Calculated properties

PET-OMat-S (machine-learned potential) gives HgCsSbSe<sub>2</sub>S (Cmc2<sub>1</sub>) (remark: doubtful: the cell and its end members may not have kept one structure) an alloy formation enthalpy from the Cmc21 parent compounds CsHgSbSe<sub>3</sub> and CsHgSbS<sub>3</sub> of 8.715 meV per atom.